Simulation summary

We ran LAK with a full core hole on r²SCAN geometries on an O atom (neighbours Ga at 1.87 Å (which has 4 O), Zn at 1.89 Å (3 O), Zn at 2.06 Å (4 O), Zn at 2.12 Å (4 O); 3.26 Å from the defect) at an O vacancy (charge +2; the missing O was bonded to 2 Ga and 2 Zn; nearest metals Zn at 1.8 Å, Zn at 2.5 Å, Ga at 2.5 Å, Ga at 2.6 Å and Zn at 3.5 Å) in a-InGaZnO4 at a low density of 5.24 g/cm³ (1 eV broadening, energy scale calibrated to ZnO's measured peak) (remark: such values missed their lab check; a learned potential made the glass; includes a lasting rearrangement of the glass) and found that its position of the 5th of 5 absorption peaks at the O K edge is 546.5 eV.
When an O atom (neighbours In at 2.06 Å (which has 5 O), In at 2.08 Å (5 O), In at 2.08 Å (5 O); 2.52 Å from the defect) at an O vacancy (charge +2; the missing O was bonded to 4 In; nearest metals In at 2.4 Å, In at 2.4 Å, In at 2.4 Å, In at 2.5 Å and In at 3.1 Å) in amorphous In2O3 (1 eV broadening, energy scale calibrated to ZnO's measured peak) is calculated with r²SCAN with a full core hole (remark: such values missed their lab check; a learned potential made the glass), the position of the 5th of 5 absorption peaks at the O K edge is 544.2 eV.
When an O atom (neighbours Ga at 1.88 Å (which has 5 O), Zn at 1.93 Å (4 O), In at 2.13 Å (5 O); 1.88 Å from the defect) at an O vacancy (charge +2; the missing O was bonded to 2 In and 1 Zn; nearest metals Zn at 2.2 Å, In at 2.3 Å, In at 2.9 Å, Ga at 3.0 Å and In at 3.6 Å) in amorphous In-Ga-Zn oxide (In:Ga:Zn = 10:1:1) (1 eV broadening, energy scale calibrated to ZnO's measured peak) is calculated with r²SCAN with half a core hole (remark: such values missed their lab check; a learned potential made the glass), the position of the 5th of 5 absorption peaks at the O K edge is 547.1 eV.